Relaxed structures from a DFT study of these cases:
- the reaction Zr(SCH3)2* + CH3SH(g) → Zr(SCH3)3* + H* (on O) at a top Zr atom (originally bonded to 6 O) on bare monoclinic ZrO2(-111)
- a top Zr atom (originally bonded to 6 O) carrying 2 SCH3 (the surface has 2 H on its O atoms) on bare monoclinic ZrO2(-111)
- a top Zr atom (originally bonded to 6 O) carrying 3 SCH3 (the surface has 3 H on its O atoms) on bare monoclinic ZrO2(-111)

They can include metastable forms and reference structures, such as a clean host or a free molecule. Learned potentials proposed many of the starting structures, and made any amorphous part.

A slab (C3H12O72S3Zr36), relaxed in r2SCAN+rVV10 with the first 36 atoms held:
126
Lattice="11.9703 0 0 -4.9808 11.1149 0 0 0 27.5" pbc="T T F"
O 8.003 3.232 6
O 2.352 6.937 6
O -3.298 10.642 6
O 10.682 0.442 6.446
O 5.031 4.147 6.446
O -0.619 7.852 6.446
O 4.436 0.532 6.537
O -1.214 4.237 6.537
O 5.106 7.942 6.537
O 8.232 0.659 6.926
Zr 9.528 2.347 6.899
O 2.582 4.364 6.926
Zr 3.877 6.052 6.899
O -3.069 8.069 6.926
Zr -1.773 9.757 6.899
O 1.8 2.027 7.142
O 8.12 5.732 7.142
O 2.47 9.437 7.142
Zr 3.832 2.599 7.155
Zr -1.819 6.304 7.155
Zr 4.501 10.009 7.155
Zr 6.307 0.128 7.431
Zr 0.589 0.353 7.428
Zr 0.657 3.833 7.431
Zr 6.909 4.058 7.428
Zr 6.976 7.538 7.431
Zr 1.258 7.763 7.428
O 5.876 2.143 7.948
O 0.226 5.848 7.948
O 6.546 9.553 7.948
O -0.562 2.257 8.149
O 5.758 5.962 8.149
O 0.108 9.667 8.149
O 8.593 3.098 8.498
O 2.943 6.803 8.498
O -2.708 10.508 8.498
O 3.759 2.968 9.14
O -1.869 6.656 9.141
O 4.441 10.388 9.114
O 6.681 0.217 9.495
O 1.051 3.915 9.534
O 7.377 7.602 9.507
O 0.256 0.343 9.739
O 6.565 4.022 9.743
O 0.907 7.71 9.728
Zr 5.539 2.064 10.04
Zr 6.232 9.477 10.036
Zr -0.087 5.782 10.064
O 4.238 0.47 10.192
O -1.379 4.164 10.246
O 4.936 7.879 10.18
Zr 6.041 6.013 10.323
Zr 0.397 9.709 10.273
Zr -0.283 2.324 10.351
Zr 8.607 3.578 10.498
Zr 2.965 7.315 10.482
Zr -2.699 10.99 10.519
O 9.76 1.741 10.628
O 4.094 5.423 10.596
O -1.543 9.133 10.614
Zr 8.429 0.153 10.732
Zr 2.797 3.862 10.779
Zr -2.853 7.572 10.752
O 2.456 9.304 11.025
O 1.754 1.893 11.149
O 8.138 5.582 11.085
O 7.293 1.992 11.27
O 1.683 5.697 11.334
O -3.998 9.403 11.253
O 4.521 2.899 11.643
O 5.211 10.376 11.571
O -1.084 6.626 11.656
O 6.112 6.47 12.344
O 0.475 10.285 12.275
O -0.208 2.879 12.545
O 8.914 3.621 12.65
O 3.422 7.406 12.575
O -2.375 11.04 12.682
O 8.097 0.055 12.817
O 2.46 3.778 12.943
O -3.175 7.495 12.852
Zr 7.817 5.492 13.222
Zr 1.545 1.743 13.31
Zr 2.137 9.264 13.308
O 0.943 7.529 13.352
Zr 7.699 2.054 13.49
O 6.563 3.897 13.533
Zr 2.358 5.849 13.471
Zr 5.213 10.683 13.526
O 0.259 0.175 13.621
Zr 4.569 3.251 13.598
Zr -1.087 7.14 13.594
Zr -3.602 9.445 13.555
O 6.361 8.893 13.658
O 5.795 1.517 13.907
Zr 5.044 7.338 13.946
Zr -0.467 10.944 13.891
O 9.735 1.53 14.035
O 4.269 5.252 13.977
Zr -1.457 3.456 14.054
O -1.514 9.042 14.123
O -2.268 5.487 14.194
O 3.998 9.254 14.341
O 3.334 1.697 14.354
O 1.055 9.997 14.778
O 6.82 6.493 14.9
S 0.383 5.213 14.993
O 3.167 6.947 15.206
H 7.4 7.179 15.281
H 2.773 7.735 15.598
O -3.711 9.045 15.562
S 0.328 2.39 15.737
S 8.511 2.886 15.872
H 10.735 0.559 16.049
H 7.41 9.18 15.992
H 6.601 4.353 16.217
H 0.469 0.066 16.378
C -0.276 0.851 16.485
C 0.142 5.739 16.708
C 7.519 4.125 16.755
H 8.084 5.049 16.868
H -0.911 5.97 16.862
H 0.762 6.612 16.897
H 0.439 4.904 17.341
H -0.447 1.051 17.542
H 7.282 3.722 17.738
